DFT results

r²SCAN+rVV10 with HSE06 band edges run on Zn3BeTe4 [P-43m], aluminum dopant on a beryllium site finished: transition level above valence band (+1/-1) = 2.27 eV, transition level below conduction band (+1/-1) = 0.50 eV
r²SCAN+U run on Ti8O15 [P-1], (001) surface, ending in O over Ti2O, from the bulk band edges finished: electron affinity = 3.7 eV